Calculated properties

When the reaction O-H* + MoO2Cl2 → O-MoO2Cl* + HCl at a full inhibitor layer of tris(dimethylamino)(methyl)silane (bound by SiMe(NMe2)3 + H* → SiC5H15N2* + C2H7N; 1.4 per nm²), less one molecule per cell, on amorphous SiO2 with 4.1 OH per nm² (1.45 nm² cell) is calculated with rev-vdW-DF2//r2SCAN+rVV10 (remark: not checked against measurements; one patch of a glass that a learned potential made; the slab has a lower form), the transition-state level, with the zero of energy at the separated reactants is 0.03 eV, the E$_{TS}$ − E$_{IS}$, with the adsorbed state as initial state (IS) is 0.69 eV, the E(adsorbed products) − E(separated reactants) is -0.52 eV and the reaction energy between isolated reactants and isolated products is 0.00 eV.